Computed values

Within r2SCAN+rVV10, an N atom (in a molecule with no bond to the surface; bonded to 2 H and N; accepting an H bond from O; one of 2 alike) of intact adsorbed N2H4 on α-cristobalite SiO2(101) with 4.9 single silanols per nm² (coverage 0.61 per nm²) is found to have a shortest bond length N-H of 1.01 Å, a longest bond length N-H of 1.02 Å, a bond length N-N of 1.44 Å, a hydrogen-bond length from H to its acceptor (accepted from O) of 1.73 Å and a height above the adsorbate-free surface's top heavy atom of 1.6 Å.

the SiH adlayer on the Si-terminated (101̄1) surface of hexagonal MoSi₂ (1.07 nm² cell) was studied in RPBE//rev-vdW-DF2 (remark: not checked against measurements), where its mean formation energy per adsorbate (0.9 per nm², against SiH4(g) and H2(g)) equals -0.58 eV, its mean formation energy per adsorbate (3.7 per nm², against SiH4(g) and H2(g)) equals -0.47 eV, its mean formation energy per adsorbate (5.6 per nm², against SiH4(g) and H2(g)) equals -0.32 eV, its mean formation energy per adsorbate (7.5 per nm², against SiH4(g) and H2(g)) equals -0.19 eV, its mean formation energy per adsorbate (9.4 per nm², against SiH4(g) and H2(g)) equals -0.08 eV and its mean formation energy per adsorbate (11.2 per nm², against SiH4(g) and H2(g)) equals 0.01 eV.

Within transition-state theory on rev-vdW-DF2//r2SCAN+rVV10, the reaction NH2* + BuSH → SBu* + NH3 (BuSH = butanethiol) on AlN(0001) with three NH₂ and one NH₃ per four surface Al atoms (1.00 nm² cell, gas at 10 Pa) (remark: this method missed its lab check on sticking probabilities; the polar slab has an unscreened field; the saddle may be that of another motion) is found to have a Arrhenius activation energy of the reaction from the adsorbed state (250 °C) of 1.93 eV, a log10 of the rate constant of the reaction from the adsorbed state in s⁻¹ (250 °C) of -5.6, a log10 of the reverse rate constant in s⁻¹ (250 °C) of -2.6 and a log10 of the reaction probability per collision (250 °C) of -19.1.

Within PBEsol, the C interstitial solute at the 86° (8 9̄ 1 5)/(4 3̄ 1̄ 1̄5) asymmetric GB in hcp-Ru (site ranked 80 of 84 from the most stable by a learned potential, 0.97 solute atoms per nm²) (remark: not checked against measurements) is found to have a segregation energy from its most stable site in bulk Ru (negative if bound) of 0.95 eV.

initially bare CoSi2(111), ending in a Si-Co-Si trilayer, after adsorbing 3.6 F per nm² (1.10 nm² cell) was studied in r2SCAN+rVV10, where its mean Bader charge (added F bonded to 1 Si) equals -0.87 e and its mean F-Si bond length (added F bonded to 1 Si) equals 1.603 Å.

cyclo[C(CH2CH3)CH2CHCHCHCH] adsorbed on Mo(111) was studied in rev-vdW-DF2, where its shortest bond from adsorbate C to surface Mo equals 2.27 Å, its shortest bond from adsorbate H to surface Mo equals 2.06 Å, its longest C-C bond length within the adsorbate equals 1.53 Å and its C-H bond length within the adsorbate equals 1.16 Å.

the precursor complex for gas-phase formation of MoO(CH₃O)(OH)Br₂ by addition of MoO₂Br₂ and CH₃OH (singlet) was studied in ωB97X-D3(BJ), where its entropy at 298 K and 1 bar relative to the separated reactants equals -151.9 J/(mol K) and its total Hirshfeld charge on the first reactant's atoms equals -0.14 e.

gaseous C2H (name: ethynyl radical) was studied in ωB97X-D3(BJ), where its Hirshfeld charge on the C atom that bears no H equals -0.01 e, its Hirshfeld charge on the CH group equals 0.01 e, its Hirshfeld spin population on the C atom that bears no H equals 1.03 and its Hirshfeld spin population on the CH group equals -0.03.

Within HISS, a Ge DB backed by three O atoms near the Ge(001)/GeO₂ interface (3.6 Å into the amorphous GeO2 from interface 2, Fermi level at the VBM of Ge, against H2 molecules) (remark: one site in one model; not checked against measurements) is found to have a formation energy from the H-passivated site (charge 0) of 1.43 eV and a formation energy from the H-passivated site (charge -1) of 2.32 eV.

gaseous Sn(O)Me (name: methyloxotin) was studied in ωB97M-V//ωB97X-D3(BJ), where its O 2p share of the extra electron's orbital in the relaxed anion equals 58 %, its C 2p share of the extra electron's orbital in the relaxed anion equals 12 %, its Sn 5s share of the extra electron's orbital in the relaxed anion equals 11 %, its Sn 5p share of the extra electron's orbital in the relaxed anion equals 10 %, its share of the extra electron's orbital in the relaxed anion that lies outside the free atoms' occupied shells equals 5 % and its root-mean-square radius of the extra electron's orbital in the relaxed anion equals 2.0 Å.

Within scalar-relativistic Hartree-Fock, an isolated N⁰–Os⁰ atom pair (lowest electronic state found, relative to the separate atoms) (remark: not checked against measurements; lacks spin-orbit coupling, which matters here) is found to have an interaction energy (1.4 Å apart) of 2.127 eV and an interaction energy (1.5 Å apart) of 0.656 eV.

P42/nmc tetragonal HfO₂, Sr on 3.12% of cation sites, compensating O vacancies on 1.56% of O sites (clamped to the polar phase's (111) plane at +2% biaxial strain, in its own lowest orientation, one quasi-random Hf31SrO63 cell) was studied in r2SCAN+rVV10 (remark: the tetragonal cell is distorted, and is tetragonal only on average), where its volume per cation site equals 33.77 Å³ and its mean in-plane stress (positive if tensile) equals 2.6 GPa.

Within LC-ωPBE-D3(BJ)/SMD//B3LYP-D4, the aqueous oxidation of the Ge-Si bond of Ge(SiH3)(OH)2-SiH3 (a cluster model of SiGe) by peracetic acid with HF (3 further explicit waters, etchant at 1 mol/L, its parts already together, an alternative to the lowest path found, multistep oxidation) (remark: this method missed its lab check; ωB97M-V's barriers for Ge and SiGe are far above those from measured etch rates) is found to have a Gibbs energy barrier at 25 °C (largest rise from the reactants or any minimum reached first) of 106.2 kJ/mol.

an adlayer of atomic N on Si-terminated PtSi(011) (axes b < a < c) (1.58 nm² cell) was studied in RPBE//rev-vdW-DF2 (remark: not checked against measurements; the surface itself rearranges; at best metastable in rev-vdW-DF2; lies above a mixture of thinner and denser layers in rev-vdW-DF2; may be far too high, as forms that rebuild the surface were set aside), where its mean formation energy per adsorbate (2.5 per nm², against N2(g)) equals 0.84 eV, its mean formation energy per adsorbate (5.1 per nm², against N2(g)) equals 0.96 eV, its mean formation energy per adsorbate (6.3 per nm², against N2(g)) equals 0.97 eV and its mean formation energy per adsorbate (7.6 per nm², against N2(g)) equals 1.01 eV.

Within ωB97M-V without VV10//ωB97X-D3(BJ), gaseous RuOBr3 (name: tribromooxoruthenium) (remark: not checked against measurements) is found to have a mean static electronic polarizability of 16.8 Å³.

Within transition-state theory on ωB97M-V//r2SCAN+rVV10, the etch step (*Si)3SiF + HF(g) → (*Si)2SiF2 + *SiH (HF breaking the Si-Si back bond) on Si(111), with one F on each top Si atom (1.15 nm² cell) (remark: r2SCAN+rVV10 missed its lab check on barriers) is found to have a log10 of the rate of crossing the barrier in s⁻¹ (from the gas at 1 Torr, per free site, 25 °C) of -23.4, a log10 of the rate of crossing the barrier in s⁻¹ (from the gas at 1 Torr, per free site, 250 °C) of -12.1, a log10 of the rate of crossing the barrier in s⁻¹ (from the gas at 1 Torr, per free site, 600 °C) of -6.0 and a log10 of the rate constant of crossing the barrier in s⁻¹ (from the adsorbed state, 25 °C) of -15.7.